First-principles data

At the GGA-PBE level, TaN in P63/mmc (remark: doubtful) shows a mean Fermi velocity of 4.805 10⁵ m/s.
At the GGA-PBEsol level, trigonal GaAlNAs in P3m1, No. 156 ((0001) in-plane biaxial strain of -2.4%, no out-of-plane cell relaxation) (remark: doubtful) shows a mean Fermi velocity of 4.547 10⁵ m/s.